Compound & System & Method & Remark & Core-electron binding energy shift ΔCEBE of In 3d from the In mean in the defect-free film [eV] \\
\hline
amorphous InGaZnO4 & In atom (with a share of the trapped electrons; neighbours O at 2.13, 2.16, 2.26, 2.34 and 2.47 Å; nearest metal In at 2.96 Å; 3.86 Å from the defect) at an O vacancy holding one H (charge -1; as H on metal; the missing O was bonded to 3 In; nearest metals In at 1.9 Å, In at 2.0 Å, In at 2.2 Å, Zn at 3.0 Å and In at 3.1 Å) & LAK ΔSCF on r²SCAN geometries & not checked against measurements; a learned potential made the glass; it may ionize in a larger cell; metals trap two of the electrons, and in HSE06 such forms are almost never as stable as charge +1; without the cell's charged background, about 0.2 eV higher per unit of positive charge & -0.10 \\